Simulation summary

- wurtzite LaN in P63mc: r2SCAN shifted to the HSE06 gap ordinary index no at 589 nm (E ⊥ c) 2.68, refractive index nc at 589 nm 2.59